In3TlH4Se4 (space group P1, no. 1) by HSE06+D3(BJ) (remark: doubtful: the result may have an error that comes from the set-up or the analysis) => lowest ω_opt(Γ) (< 0 if imaginary) -89.73 cm^-1
Sn2NbCa3O9 (space group P-3m1, no. 164) by r2SCAN => lowest ω_opt(Γ) (< 0 if imaginary) -198.9 cm^-1
Pb2Cd2SeS3 (space group C2, no. 5), on the lattice of Cd2Hg2SeS3 by HSE06 => lowest ω_opt(Γ) (< 0 if imaginary) -50.78 cm^-1
ordered Sc0.6Al0.4N (space group R-3m, no. 166), +3% biaxial strain in the (0001) plane by HSE06 => lowest ω_opt(Γ) (< 0 if imaginary) 118.7 cm^-1
Pt3Pd3La4Y2 (space group I4/mmm, no. 139) by PET-MAD-S 1.6 (machine-learned potential) => lowest ω_opt(Γ) (< 0 if imaginary) 26.08 cm^-1
MnPt (space group R-3m, no. 166) by PBEsol (remark: not the ground state; doubtful) => lowest ω_opt(Γ) (< 0 if imaginary) 58.27 cm^-1
NiPt4Co (space group P4/mmm, no. 123), +1.5% uniaxial strain along [100] by MACE-MPA-0 (machine-learned potential) => lowest ω_opt(Γ) (< 0 if imaginary) 64.09 cm^-1
CdHg3Te4 (space group I-42m) by r2SCAN => lowest ω_opt(Γ) (< 0 if imaginary) 18.05 cm^-1
CaAuLi (space group Imm2) by PET-OMat-S (machine-learned potential) => lowest ω_opt(Γ) (< 0 if imaginary) 46.66 cm^-1
BiY3Ba4O10 (space group P1, no. 1) by SevenNet-0+D3(BJ) (machine-learned potential) => lowest ω_opt(Γ) (< 0 if imaginary) 29.22 cm^-1
Ba4Hf3PbO12 (space group P4/mmm) by r2SCAN => lowest ω_opt(Γ) (< 0 if imaginary) 54.63 cm^-1, direction-averaged optical dielectric constant 4.617, polarization-averaged long-wavelength refractive index 2.149
ordered In0.8Ga0.2As (space group I-4, no. 82) by r2SCAN => lowest ω_opt(Γ) (< 0 if imaginary) 64.88 cm^-1, Tr(κ_L)/3 at 300 K 16.54 W/(m K), in-plane (⊥ c) lattice thermal conductivity at 300 K 16.68 W/(m K), c-axis lattice thermal conductivity at 300 K 16.27 W/(m K), average lattice thermal conductivity of the isotopically pure crystal at 300 K 16.57 W/(m K)
RhLiS2 (space group P-3m1, no. 164), +4.5% shear strain between [0001] and [1-100] by r2SCAN => lowest ω_opt(Γ) (< 0 if imaginary) 136.8 cm^-1, direction-averaged optical dielectric constant 11.67, polarization-averaged long-wavelength refractive index 3.416
ordered Ga0.5Al0.5N (space group P4/mmm, no. 123), at 6 GPa by PBEsol => lowest ω_opt(Γ) (< 0 if imaginary) 231.6 cm^-1
CoHfGe2 (space group P4/nmm, no. 129), +1.5% biaxial strain in the (110) plane by PBEsol => lowest ω_opt(Γ) (< 0 if imaginary) 92.11 cm^-1
AlCuMn (space group P4/nmm, no. 129) by r2SCAN => lowest ω_opt(Γ) (< 0 if imaginary) 144.8 cm^-1
AgAuN4Te2 (space group P-1), +1.5% uniaxial strain along [010], other dimensions held by HSE06+D3 => lowest ω_opt(Γ) (< 0 if imaginary) 30.93 cm^-1
W2CaSrO8 (space group I-4, no. 82) by r2SCAN => lowest ω_opt(Γ) (< 0 if imaginary) 78.46 cm^-1, direction-averaged optical dielectric constant 3.466, polarization-averaged long-wavelength refractive index 1.862, optical birefringence (extraordinary minus ordinary) 0.010
AlZnAgSc (space group F-43m, no. 216) by HSE06 => lowest ω_opt(Γ) (< 0 if imaginary) 120.0 cm^-1
WAlO4 (space group Cmmm), -4.5% uniaxial strain along [001] by PET-OMat-S (machine-learned potential) (remark: doubtful: it relaxed to a cell whose proportions differ from the given one's by over 8%) => lowest ω_opt(Γ) (< 0 if imaginary) 197.1 cm^-1
GeC (germanium carbide) (space group R-3m, no. 166), -1% biaxial strain in the (0001) plane by r2SCAN => lowest ω_opt(Γ) (< 0 if imaginary) 141.3 cm^-1, Tr(κ_L)/3 at 300 K 164.6 W/(m K), in-plane (⊥ c) lattice thermal conductivity at 300 K 176.1 W/(m K), c-axis lattice thermal conductivity at 300 K 141.6 W/(m K), average lattice thermal conductivity of the isotopically pure crystal at 300 K 263.1 W/(m K)
GaCuRhCa2 (space group Imm2, no. 44), at 0.5 GPa by PET-OMat-S (machine-learned potential) => lowest ω_opt(Γ) (< 0 if imaginary) 102.9 cm^-1
AlB4N4P (space group R3m, no. 160), +1.2% shear strain between [11-20] and [1-100] by PBEsol => lowest ω_opt(Γ) (< 0 if imaginary) 156.3 cm^-1
Al4Pt3Co (space group R3, no. 146), at 1.5 GPa by PET-OMat-S (machine-learned potential) => lowest ω_opt(Γ) (< 0 if imaginary) 94.22 cm^-1
RhAu2Fe (space group I-4m2, no. 119), at 4 GPa by r2SCAN => lowest ω_opt(Γ) (< 0 if imaginary) 118.3 cm^-1
PtMoO4 (space group I4_1md, no. 109) by r2SCAN => lowest ω_opt(Γ) (< 0 if imaginary) 115.5 cm^-1
PbSn2Ca3Te6 (space group C2/m, no. 12), +1% biaxial strain in the (001) plane, other dimensions held by r2SCAN => lowest ω_opt(Γ) (< 0 if imaginary) -48.67 cm^-1
AgTaCl6 (space group R-3) by HISS => lowest ω_opt(Γ) (< 0 if imaginary) 37.91 cm^-1
AgLaBaS3 (space group Cmcm, no. 63), +1.5% uniaxial strain along [001] by MACE-MPA-0 (machine-learned potential) => lowest ω_opt(Γ) (< 0 if imaginary) 41.54 cm^-1
Sn4CdS5 (space group I4, no. 79) by r2SCAN (remark: doubtful: this method may have relaxed the cell to another structure than the given one) => lowest ω_opt(Γ) (< 0 if imaginary) 34.24 cm^-1
Nb2Ni3RhAl6 (space group I4mm) by r2SCAN => lowest ω_opt(Γ) (< 0 if imaginary) 127.9 cm^-1
3R-CuScO2, +1% biaxial strain in the (11-20) plane by r2SCAN => lowest ω_opt(Γ) (< 0 if imaginary) 138.7 cm^-1